Simulation summary

PBEsol+DMFT gives CrHfWN3 (space group P3m1, trigonal) a largest long-lived d-shell local moment in the paramagnetic state of 0.838 μB, a maximum short-time (τ = 0) d-shell moment of 2.104 μB and a quasiparticle mass renormalisation of 1.711.
PBEsol+DMFT gives B2 ruthenium aluminide (-4.5% uniaxial strain along [111]) a largest long-lived d-shell local moment in the paramagnetic state of 0.133 μB, a maximum short-time (τ = 0) d-shell moment of 1.396 μB and a quasiparticle mass renormalisation of 1.204.
PBEsol+DMFT gives Mg6NbV2Pb3 (space group C2/m, monoclinic) (on the lattice of Mg6Ti2NbPb3) a largest long-lived d-shell local moment in the paramagnetic state of 3.449 μB and a maximum short-time (τ = 0) d-shell moment of 3.642 μB.
PBEsol+DMFT gives C15 NbCo2 a largest long-lived d-shell local moment in the paramagnetic state of 0.250 μB, a maximum short-time (τ = 0) d-shell moment of 1.755 μB and a quasiparticle mass renormalisation of 1.395.